[rVV10] Cl2 O2 W1 [Pmc2_1], (100) in-plane biaxial strain of -3%, no out-of-plane cell relaxation: lowest optical phonon frequency at Γ (imaginary shown as negative) = 19.31 cm⁻¹
[r2SCAN+D3(BJ)] AgBS2 [C2/c], -3% biaxial strain in the (001) plane, other dimensions held (remark: doubtful: it relaxed to a cell whose proportions differ from the given one's by over 8%): lowest optical phonon frequency at Γ (imaginary shown as negative) = -33.31 cm⁻¹
[r²SCAN] SnSi7 [Cm], -1.6% biaxial strain in the (001) plane: lowest optical phonon frequency at Γ (imaginary shown as negative) = 72.12 cm⁻¹
[PBEsol] Cs1 K2 Rb3 Te4 Tl2 [Pm]: lowest optical phonon frequency at Γ (imaginary shown as negative) = 15.88 cm⁻¹, average high-frequency dielectric constant = 4.997, mean long-wavelength refractive index = 2.235